Computed values

Crystal & System & Method & Remark & Result \\
\hline
oxygen vacancy close to the interface between amorphous SiO2 and (-201) β-Ga2O3 & 1.2 Å into the β-Ga2O3 from interface 2, at a site bonded to 3 Ga + 1 Si & DFT-r2SCAN & one site in one model; not converged with the cell's size; the same calculation in HSE06 missed its lab check & transition level above valence band of β-Ga2O3 (+2/0) 2.45 eV \\
C on O's site with added H near the interface of amorphous Al2O3 on β-Ga2O3(-201) & 0.8 Å into β-Ga2O3 from interface 1 & DFT-HSE06 & one site in one model; a metastable level; the passivant doesn't stay bonded at the defect; the defect moves or rebonds away from this site; an unsure charge correction; this method missed its lab check & transition level above valence band of β-Ga2O3 (+7/+6) 3.82 eV \\